Calculated properties

Task: estimate the PBEsol+D3(BJ) result for rutile tin dioxide (P42/mnm) (remark: doubtful: it includes the strain energy of another functional's geometry).
Answer: structural energy difference relative to the Cc form -538.8 meV/atom